Calculated properties

HSE06 hybrid DFT predicts that a tetragonal Ti4SrBa3O12(1 1 0) slab (I4mm) (terminated by a half-occupied layer of O over Ba2Ti2O2, from the bulk band edges) has an electron affinity (EA) of 3.4 eV.